{"formula": "CuIrF6", "sg": "P-1", "xc": "DFT (r2SCAN)", "45 component of the elastic stiffness tensor in Voigt notation [GPa]": -11.3, "46 component of the elastic stiffness tensor in Voigt notation [GPa]": -5.2, "56 component of the elastic stiffness tensor in Voigt notation [GPa]": 16.5}
{"formula": "AsCr2Te6", "sg": "P-31m", "xc": "r2SCAN+rVV10", "11 component of the elastic stiffness tensor in Voigt notation [GPa]": 97.1, "12 component of the elastic stiffness tensor in Voigt notation [GPa]": 28.8, "13 component of the elastic stiffness tensor in Voigt notation [GPa]": 32.6, "33 component of the elastic stiffness tensor in Voigt notation [GPa]": 67.2, "44 component of the elastic stiffness tensor in Voigt notation [GPa]": 16.1, "15 component of the elastic stiffness tensor in Voigt notation [GPa]": 9.6}
{"formula": "NiS4V2", "sg": "C2/m", "xc": "DFT (r2SCAN)", "11 component of the elastic stiffness tensor in Voigt notation [GPa]": 146, "12 component of the elastic stiffness tensor in Voigt notation [GPa]": 34.4, "13 component of the elastic stiffness tensor in Voigt notation [GPa]": 44.0, "22 component of the elastic stiffness tensor in Voigt notation [GPa]": 154, "23 component of the elastic stiffness tensor in Voigt notation [GPa]": 58.0, "33 component of the elastic stiffness tensor in Voigt notation [GPa]": 163}
{"formula": "Co2Sn3Te3", "sg": "R-3", "xc": "DFT (r2SCAN)", "11 component of the elastic stiffness tensor in Voigt notation [GPa]": 150, "12 component of the elastic stiffness tensor in Voigt notation [GPa]": 38.1, "13 component of the elastic stiffness tensor in Voigt notation [GPa]": 48.9, "33 component of the elastic stiffness tensor in Voigt notation [GPa]": 145, "44 component of the elastic stiffness tensor in Voigt notation [GPa]": 63.4, "14 component of the elastic stiffness tensor in Voigt notation [GPa]": 11.6}
{"formula": "Ga4NiPtSc2", "sg": "Amm2", "xc": "DFT (r2SCAN)", "44 component of the elastic stiffness tensor in Voigt notation [GPa]": 47.6, "55 component of the elastic stiffness tensor in Voigt notation [GPa]": 78.2, "66 component of the elastic stiffness tensor in Voigt notation [GPa]": 99.2}
{"formula": "kesterite Cu2GeTe4Zn", "xc": "r2SCAN+rVV10", "16 component of the elastic stiffness tensor in Voigt notation [GPa]": 0.5}
{"formula": "Bi3La10Sn3", "sg": "P-62m", "xc": "DFT (r2SCAN)", "11 component of the elastic stiffness tensor in Voigt notation [GPa]": 94.4, "12 component of the elastic stiffness tensor in Voigt notation [GPa]": 35.9, "13 component of the elastic stiffness tensor in Voigt notation [GPa]": 25.8, "33 component of the elastic stiffness tensor in Voigt notation [GPa]": 78.0, "44 component of the elastic stiffness tensor in Voigt notation [GPa]": 24.9}
{"formula": "B2DyIr3", "sg": "P6/mmm", "xc": "DFT (r2SCAN)", "11 component of the elastic stiffness tensor in Voigt notation [GPa]": 480, "12 component of the elastic stiffness tensor in Voigt notation [GPa]": 131, "13 component of the elastic stiffness tensor in Voigt notation [GPa]": 207, "33 component of the elastic stiffness tensor in Voigt notation [GPa]": 350, "44 component of the elastic stiffness tensor in Voigt notation [GPa]": 137}
{"formula": "Cs2FN2", "sg": "C2/m", "xc": "r2SCAN+rVV10", "44 component of the elastic stiffness tensor in Voigt notation [GPa]": 17.5, "55 component of the elastic stiffness tensor in Voigt notation [GPa]": 20.2, "66 component of the elastic stiffness tensor in Voigt notation [GPa]": 9.3, "15 component of the elastic stiffness tensor in Voigt notation [GPa]": -8.8, "25 component of the elastic stiffness tensor in Voigt notation [GPa]": 9.9, "35 component of the elastic stiffness tensor in Voigt notation [GPa]": -0.5}
{"formula": "Au6Mg2Pd", "sg": "C2/m", "xc": "DFT (r2SCAN)", "46 component of the elastic stiffness tensor in Voigt notation [GPa]": 1.6}
{"formula": "Ag5SF2", "sg": "Cm", "xc": "DFT (r2SCAN)", "11 component of the elastic stiffness tensor in Voigt notation [GPa]": 119, "12 component of the elastic stiffness tensor in Voigt notation [GPa]": 65.3, "13 component of the elastic stiffness tensor in Voigt notation [GPa]": 71.0, "22 component of the elastic stiffness tensor in Voigt notation [GPa]": 72.9, "23 component of the elastic stiffness tensor in Voigt notation [GPa]": 67.0, "33 component of the elastic stiffness tensor in Voigt notation [GPa]": 96.3}
{"formula": "SbSe4Te", "sg": "P2/m", "xc": "r2SCAN+rVV10", "44 component of the elastic stiffness tensor in Voigt notation [GPa]": 6.8, "55 component of the elastic stiffness tensor in Voigt notation [GPa]": 10.9, "66 component of the elastic stiffness tensor in Voigt notation [GPa]": 23.7, "15 component of the elastic stiffness tensor in Voigt notation [GPa]": 3.5, "25 component of the elastic stiffness tensor in Voigt notation [GPa]": -2.2, "35 component of the elastic stiffness tensor in Voigt notation [GPa]": 0.8}